DFT results

RhPdAs in P4/nmm; r2SCAN+D3(BJ)-ATM; average DOS within approximately ±0.2 eV of the Fermi level: 0.143 states/eV per atom
RhPt₂Cu₈ (100) in C2/m, 12.7 Å thick; BEEF-vdW; average DOS within approximately ±0.2 eV of the Fermi level: 0.465 states/eV per atom
La2Rh2Pd in Immm, (100) surface, 9.1 Å film; r2SCAN+SOC; average DOS within approximately ±0.2 eV of the Fermi level: 0.593 states/eV per atom
Mg₅Zn (110) in P4/mmm, 4.5 Å thick; rev-vdW-DF2; average DOS within approximately ±0.2 eV of the Fermi level: 0.622 states/eV per atom